First-principles data

HISS run on Ga vacancy near the SiO2 interface on both polar faces of Al0.25Ga0.75N, Al0.25Ga0.75N side of interface 1 (metal face (0001), against SiO2), 5.8 Å deep, coordinated by 4 N (remark: one site in one model; the defect moves or rebonds away from this site; includes a wider rearrangement of the stack; not converged with the cell's size; an unsure charge correction; the same calculation in HSE06 missed its lab check) finished: energy of the +4/+3 transition level relative to the valence-band edge of Al0.25Ga0.75N = 0.76 eV, energy of the +3/0 transition level relative to the valence-band edge of Al0.25Ga0.75N = 1.21 eV